First-principles data

compound & system & theory & remark & net charge on the He atom by Bader partitioning [e] & maximum host-atom displacement [Å] & energy cost of deforming the glass [eV] \\
\hline
non-crystalline La$_2$Si$_2$O$_7$ & one He atom, at one cell's lowest site, centred 2.62 Å from the nearest atom of the undisturbed glass, closest contact He to O 2.63 Å, at rest & r²SCAN+rVV10 & a learned potential made the glass & -0.02 & 0.06 & 0.00 \\